baddeleyite (zirconium dioxide), O vacancy, fourfold O site, neutral, 1e20 defects/cm³, averaged over directions by r2SCAN + T-matrix and Boltzmann transport (remark: this method missed its lab check; the host's anharmonic force constants fit less well than usual; a lower structure may have been missed; this charge state may not be the stable one) -> k_L (T = 200 K) 16.1 W/m·K, k_L (T = 400 K) 7.72 W/m·K, k_L (T = 600 K) 5.34 W/m·K
rhombohedral ZnInGaO₄ (indium gallium zinc oxide) in #160, vanadium-on-Zn substitution, ordered model, charge +1, 2 unpaired electrons, no free-carrier scattering, 1e20 defects/cm³, averaged over directions by HSE06 (partly with r2SCAN force constants) + T-matrix and Boltzmann transport (remark: the same calculation in r2SCAN missed its lab check on dopants that give free carriers; the defect's scattering is probably a little low; leaves out scattering by the defect's spin or reorientation; the real, disordered material conducts heat much less well) -> k_L (T = 200 K) 40.1 W/m·K, k_L (T = 400 K) 16.6 W/m·K, k_L (T = 600 K) 10.4 W/m·K
monoclinic hafnia, N-on-O substitution (N_O), threefold O site, charge +4, 1 unpaired electron, N relaxed off the site, like an interstitial beside a vacancy, no free-carrier scattering, 1e20 defects/cm³, averaged over directions by PBEsol (partly with r2SCAN force constants) + T-matrix and Boltzmann transport (remark: the same calculation in r2SCAN missed its lab check on dopants that give free carriers; the defect's scattering is probably a little low; leaves out scattering by the defect's spin or reorientation; the host's anharmonic force constants fit less well than usual) -> k_L (T = 200 K) 13.5 W/m·K, k_L (T = 400 K) 7.52 W/m·K, k_L (T = 600 K) 5.43 W/m·K
4H-silicon carbide, Mn-on-Si substitution (Mn_Si), 4H polytype, quasi-cubic (k) Si site, charge -1, 4 unpaired electrons, no free-carrier scattering, 1e20 defects/cm³, averaged over directions by r2SCAN + T-matrix and Boltzmann transport (remark: this method missed its lab check on dopants that give free carriers; the defect's scattering is probably a little low; leaves out scattering by the defect's spin or reorientation; rough, as its electronic state depends on the k-points; sensitive to a small gap between the defect's levels) -> k_L (T = 200 K) 281 W/m·K, k_L (T = 400 K) 125 W/m·K, k_L (T = 600 K) 86.1 W/m·K